Calculated properties

rev-vdW-DF2 predicts that the band of the Ge-Si stretch of SiH2 bonded to Cl and Ge (one mode per cell) at the reacting site after the step SiH2Cl2(g) → SiH2Cl* + Cl* (at two bonded surface atoms (bare Ge and bare Ge)) on H/Si(110) (H-capped everywhere but the reacting site) (1.3 nm² surface cell) (remark: not checked against measurements; the product may have lower forms; less sure, as it couples to atoms that were held) has an infrared intensity I$_⊥$ (per cell, field perpendicular to the surface plane) of 0.0 km/mol.

DLPNO-CCSD(T)/CBS//B3LYP-D4 plus ωB97M-V/SMD solvation with no outer waters predicts that the complex formation step C$_3$H$_4$N$_2$ + [Co(H$_2$O)$_6$]³⁺ ⇌ [Co(C$_3$H$_4$N$_2$)(H$_2$O)$_5$]³⁺ + H$_2$O in aqueous medium (ligand, in any protonation state: imidazole) (remark: the same calculation in ωB97M-V/SMD missed its lab check; the method's mean absolute error on like measurements is 9.5 log units; a species may have a lower form) has a base-10 logarithm of the binding constant K at 25 °C of 12.1.

r2SCAN predicts that cleavage on the (10-10) plane of SiO2 (P3121) (α-quartz structure, a corrugated cut whose sides interlock by 1.15 Å, with O outermost on both sides) (remark: not checked against measurements; the slab may have begun to change phase, so it may depend on the thickness; may depend on the slab's thickness) has a Griffith work of fracture after relaxation in a 1×1 in-plane cell (both fracture surfaces together) of 3.26 J m⁻².

rev-vdW-DF2 gives SiHOC(CH3)(CHC(CH3)(O)) adsorbed on Ir(100) a d_Si–H of the adsorbed species of 1.49 Å.

r2SCAN+rVV10 with HSE06 band edges predicts that Fe on Pb's site in rock-salt PbSe (Fm-3m) (with the pure elements as reservoirs) (remark: not checked against measurements) has a formation energy with the Fermi level at midgap of 1.59 eV and a preferred defect charge q with the electron chemical potential at mid-gap of 0.00 e.

HSE06 on r2SCAN geometries predicts that an O atom (bonded to 2 In and 1 Zn; 2.91 Å from the defect) at interstitial H (charge -1; as H on metal; nearest metals Ga at 1.6 Å, In at 1.9 Å, Zn at 2.7 Å, Zn at 3.0 Å and Ga at 3.2 Å) in amorphous In-Ga-Zn oxide (In:Ga:Zn = 2:1:3) (remark: such values missed their lab check; a learned potential made the glass; usually not the lowest form at this charge) has a ¹⁷O quadrupole coupling C_Q (eQV_zz/h) of 5.00 MHz.

LAK on r2SCAN geometries gives an O atom (bonded to 1 Ga and 3 Zn; 2.60 Å from the defect) at an O vacancy holding one H (charge +1; as H on metal; the missing O was bonded to 1 Ga and 3 Zn; nearest metals Zn at 1.9 Å, Ga at 2.0 Å, Zn at 2.0 Å, Zn at 2.4 Å and Zn at 3.1 Å) in amorphous gallium-zinc oxide (1:5 Ga:Zn) (remark: such values missed their lab check; a learned potential made the glass) a ¹⁷O quadrupole coupling C_Q (eQV_zz/h) of 3.28 MHz.

r2SCAN+rVV10//rev-vdW-DF2 gives the reaction of adsorbed Si$_2$H$_6$ with adsorbed chlorine to form adsorbed SiH$_3$SiH$_2$ and adsorbed HCl on Co/Si-terminated CoSi(100) carrying 8.5 preadsorbed Cl atoms per nm² (supercell area of 1.17 nm²) (remark: the same calculation in rev-vdW-DF2 missed its lab check on clean surfaces' barriers; the surface itself rearranges; it may split as it lands; the layer rearranges into a higher form than its reference, and a lower one may exist; the slab's lower magnetic state isn't used) an activation energy E$_a$ (reference: reactants adsorbed separately) of 1.53 eV.